lead at the Σ5 (310)[001] symmetric tilt grain boundary in fcc gold, 0.54 nm² per solute atom by DFT-PBEsol (remark: the same calculation in r2SCAN missed its lab check) → segregation energy from a substitutional site in bulk Au (negative if bound) (most stable site) -1.03 eV